Formula	Symmetry	Case	Functional	Seebeck coefficient at 600 K and a carrier concentration of 1e+18 cm⁻³ [μV K⁻¹]	Seebeck coefficient at 600 K and a carrier concentration of 1e+19 cm⁻³ [μV K⁻¹]	Seebeck coefficient at 600 K and a carrier concentration of 1e+20 cm⁻³ [μV K⁻¹]	Seebeck coefficient at 600 K and a carrier concentration of 1e+21 cm⁻³ [μV K⁻¹]
holmium nickel antimonide HoNiSb	F-43m	electrons as charge carriers	HSE06 hybrid DFT	-69	-422	-263	-90